Simulation summary

Ag4Zn (Immm) | PET-MAD-S 1.6 (machine-learned potential) | lowest ω_opt(Γ) (< 0 if imaginary): 49.19 cm^-1
TiTa2Mo3 (#123) | PBEsol | lowest ω_opt(Γ) (< 0 if imaginary): 63.24 cm^-1
Li3Lu2ScPt3Sn3 (#44) | r2SCAN | lowest ω_opt(Γ) (< 0 if imaginary): 64.49 cm^-1
Fe3Ge (#221), -3% uniaxial deformation along [111] | BEEF-vdW | lowest ω_opt(Γ) (< 0 if imaginary): 169.5 cm^-1
Al4GaPAs4 (#160) | GFN1-xTB (tight binding) | lowest ω_opt(Γ) (< 0 if imaginary): 37.71 cm^-1
Ta4CuAg2 (#65) | r2SCAN | lowest ω_opt(Γ) (< 0 if imaginary): 68.45 cm^-1
NaYBi2O6 (#146), with the lattice vectors of NaScBi2O6 | r2SCAN | lowest ω_opt(Γ) (< 0 if imaginary): 123.0 cm^-1 | average ε∞: 5.843 | n∞ (orientational average): 2.417
magnesium indium selenide (MgIn2Se4) (#121) | HSE06 | lowest ω_opt(Γ) (< 0 if imaginary): 65.80 cm^-1
Sr3PtO4 (I4/mmm), on the lattice of Ba3PtO4 | SOGGA11 | lowest ω_opt(Γ) (< 0 if imaginary): -99.25 cm^-1
RuPtAgAl (#216) | PBEsol | lowest ω_opt(Γ) (< 0 if imaginary): 137.4 cm^-1
Ca2PtAu3 (R-3m) | PET-OMat-S (machine-learned potential) | lowest ω_opt(Γ) (< 0 if imaginary): 39.86 cm^-1
Bi2O2S (P-3m1), +2% biaxial strain in the (0001) plane, other dimensions held | PBEsol | lowest ω_opt(Γ) (< 0 if imaginary): 63.84 cm^-1